{"formula": "β-tin Si", "sg": "I41/amd", "xc": "WC", "remark": "doubtful: it includes the strain energy of another functional's geometry", "energy relative to the diamond structure [meV/atom]": 216.8}
{"formula": "hcp Sn", "sg": "P63/mmc", "xc": "PET-OMat-S (machine-learned potential)", "energy relative to the diamond structure [meV/atom]": 44.93}